Calculated properties

Within r²SCAN+rVV10, SiNHCl7 in No. 1 is found to have an energy of formation of -0.72 eV per atom.